| Formula | Space group | Functional | ρλ product along the least favorable axis [×10⁻¹⁶ Ω m²] |
|---|---|---|---|
| Ta2V3Ru | R-3m | r2SCAN | 13.0 |